GaAs (gallium arsenide) in No. 216, [111] compression with full transverse and shear relaxation by r²SCAN => length of the most stretched Ga–As bond at 0% compressive strain 2.455 Å, length of the most stretched Ga–As bond at 0.8% compressive strain 2.453 Å, length of the most stretched Ga–As bond at 2% compressive strain 2.451 Å, length of the most stretched Ga–As bond at 4% compressive strain 2.447 Å, length of the most stretched Ga–As bond at 6% compressive strain 2.445 Å, length of the most stretched Ga–As bond at 8% compressive strain 2.442 Å